First-principles data

Compound, Symmetry, Case, Functional, Remark, "Distance from the C atom to its nearest neighbour, Mg (charge -1) [Å]", Displacement of the C atom from the lattice site (charge -1) [Å], "Distance from the C atom to its nearest neighbour, Mg (charge -2) [Å]", Displacement of the C atom from the lattice site (charge -2) [Å]
Mg3CdTe4, P-43m, "C on Te's site, an ordered alloy", HSE06 hybrid DFT, this charge state isn't settled, 2.17, 0.05, 2.08, 0.14